According to r²SCAN+U shifted to the HSE06 gap, As1 Cd1 Fe2 O4 (C2/c) has a refractive index at 589 nm (at 4° from c) of 0.41, a refractive index at 589 nm (along b) of 2.82 and a refractive index at 589 nm (nearly perpendicular to the bc plane) of 2.82. At the r²SCAN+rVV10 shifted to the HSE06 gap level, Bi2 Hg1 Na4 (R-3m) shows a refractive index at 589 nm (across c) of 2.67 and a refractive index at 589 nm (along c) of 6.77. At the r²SCAN+rVV10 shifted to the HSE06 gap level, K5 Li1 O2 S1 (P4/mmm) shows a refractive index at 589 nm (across c) of 1.76 and a refractive index at 589 nm (along c) of 1.74. According to r²SCAN shifted to the HSE06 gap, SrHf4N6 (Cmcm) has a refractive index at 589 nm (along a) of 3.19, a refractive index at 589 nm (along b) of 3.07 and a refractive index at 589 nm (along c) of 2.86. According to r²SCAN shifted to the HSE06 gap, Y2CF2 (P-3m1) has a refractive index at 589 nm (across c) of 3.27 and a refractive index at 589 nm (along c) of 2.51. At the r²SCAN shifted to the HSE06 gap level, lanthanum diphosphide (LaP2) (P2_1/c) shows a refractive index at 589 nm (at 33° from c) of 3.99, a refractive index at 589 nm (at 17° from a) of 4.13 and a refractive index at 589 nm (along b) of 4.54. At the r²SCAN shifted to the HSE06 gap level, Cs1 H6 Na1 Si1 (P312) shows a refractive index at 589 nm (across c) of 1.68 and a refractive index at 589 nm (along c) of 1.71. According to r²SCAN+rVV10 shifted to the HSE06 gap, Br6 Ce1 Li2 (P-31m) has a refractive index at 589 nm (across c) of 2.16 and a refractive index at 589 nm (along c) of 2.06. At the r²SCAN+rVV10 shifted to the HSE06 gap level, TlCeZnTe3 (Cmcm) shows a refractive index at 589 nm (along a) of 3.03, a refractive index at 589 nm (along b) of 2.89 and a refractive index at 589 nm (along c) of 2.91. At the r²SCAN shifted to the HSE06 gap level, As1 C1 K2 O7 P1 (P2_1/m) shows a refractive index at 589 nm (at 24° from a) of 1.58, a refractive index at 589 nm (at 31° from c) of 1.63 and a refractive index at 589 nm (along b) of 1.64. At the r²SCAN shifted to the HSE06 gap level, Cd2 Na2 O3 (P2_1/c) shows a refractive index at 589 nm (along b) of 2.08, a refractive index at 589 nm (perpendicular to the ab plane) of 2.26 and a refractive index at 589 nm (along a) of 2.44. At the r²SCAN shifted to the HSE06 gap + spin-orbit coupling level, Be2(BO3)I (R-3c) shows a refractive index at 589 nm (across c) of 1.76 and a refractive index at 589 nm (along c) of 1.91. At the r²SCAN+U shifted to the HSE06 gap level, Ni1 O8 Pb1 Se2 (R-3) shows a refractive index at 589 nm (across c) of 2.02 and a refractive index at 589 nm (along c) of 1.95. According to r²SCAN+U+rVV10 shifted to the HSE06 gap, Cl8 Cu1 Mn2 Tl1 (P-3) has a refractive index at 589 nm (across c) of 1.49 and a refractive index at 589 nm (along c) of 1.47. According to r²SCAN+rVV10 shifted to the HSE06 gap, ordered NaI0.8Br0.2 (I4/mmm) has a refractive index at 589 nm (across c) of 1.87 and a refractive index at 589 nm (along c) of 1.86. At the r²SCAN+rVV10 shifted to the HSE06 gap level, Ge1 Te6 Ti1 (C2/m) shows a refractive index at 589 nm (along b) of 3.33, a refractive index at 589 nm (at 14° from c) of 4.62 and a refractive index at 589 nm (at 28° from a) of 4.18. According to r²SCAN shifted to the HSE06 gap, As2 Cs1 O8 Ru1 (P-3) has a refractive index at 589 nm (across c) of 2.21 and a refractive index at 589 nm (along c) of 2.17. According to r²SCAN+rVV10 shifted to the HSE06 gap, Pb2 S6 Tb1 U1 (R3) has a refractive index at 589 nm (across c) of 3.01 and a refractive index at 589 nm (along c) of 2.88. At the r²SCAN+U shifted to the HSE06 gap level, trirutile-type Li2MoF6 (P42/mnm) shows a refractive index at 589 nm (across c) of 1.59 and a refractive index at 589 nm (along c) of 1.63. At the r²SCAN+rVV10 shifted to the HSE06 gap level, Ag2ZnI4 (Pmn21) shows a refractive index at 589 nm (along a) of 2.20, a refractive index at 589 nm (along b) of 2.22 and a refractive index at 589 nm (along c) of 2.24. According to r²SCAN+U shifted to the HSE06 gap, F9 Ni2 Pb1 (C2) has a refractive index at 589 nm (at 3° from c) of 1.69, a refractive index at 589 nm (along b) of 1.82 and a refractive index at 589 nm (nearly perpendicular to the bc plane) of 2.01. At the r²SCAN shifted to the HSE06 gap level, Ag2MgSiS4 (I-42m) shows a refractive index at 589 nm (across c) of 2.35 and a refractive index at 589 nm (along c) of 2.46. According to r²SCAN shifted to the HSE06 gap, F6 Hg1 Li1 Na2 (P1) has a refractive index at 589 nm (at 55° from c) of 1.25, a refractive index at 589 nm (at 52° from b) of 1.91 and a refractive index at 589 nm (at 21° from a) of 2.03. At the r²SCAN+U shifted to the HSE06 gap level, triphylite (lithium iron(II) phosphate) shows a refractive index at 589 nm (along a) of 1.72, a refractive index at 589 nm (along b) of 1.72 and a refractive index at 589 nm (along c) of 1.73. As measured, LiFePO4 (Pnma) has a refractive index of 1.694 (triphylite, at 589 nm, least principal value). According to r²SCAN shifted to the HSE06 gap, Bi2MoO6 (P42/mnm) has a refractive index at 589 nm (across c) of 3.53 and a refractive index at 589 nm (along c) of 4.69. At the r²SCAN shifted to the HSE06 gap level, C1 N2 O2 Yb2 (P-3m1) shows a refractive index at 589 nm (across c) of 1.81 and a refractive index at 589 nm (along c) of 2.11. According to r²SCAN+U shifted to the HSE06 gap, Ba3 O9 Sr1 U2 (C2) has a refractive index at 589 nm (at 19° from c) of 2.00, a refractive index at 589 nm (at 18° from a) of 2.01 and a refractive index at 589 nm (along b) of 2.02. At the r²SCAN shifted to the HSE06 gap level, LuBiO3 (R-3) shows a refractive index at 589 nm (across c) of 2.32 and a refractive index at 589 nm (along c) of 2.29. At the r²SCAN+U shifted to the HSE06 gap level, NaCrF4 (P21/c) shows a refractive index at 589 nm (at 7° from c) of 1.47, a refractive index at 589 nm (along b) of 1.48 and a refractive index at 589 nm (nearly perpendicular to the bc plane) of 1.52. At the r²SCAN shifted to the HSE06 gap level, AgZn2GaSe4 (I-42m) shows a refractive index at 589 nm (across c) of 2.86 and a refractive index at 589 nm (along c) of 2.84. According to r²SCAN+U shifted to the HSE06 gap, CsMn2V2O7Cl (Pma2) has a refractive index at 589 nm (along a) of 1.99, a refractive index at 589 nm (along b) of 2.05 and a refractive index at 589 nm (along c) of 2.06. At the r²SCAN shifted to the HSE06 gap level, K2 Li1 O4 V1 (Cmc2_1) shows a refractive index at 589 nm (along a) of 1.76, a refractive index at 589 nm (along b) of 1.77 and a refractive index at 589 nm (along c) of 1.77.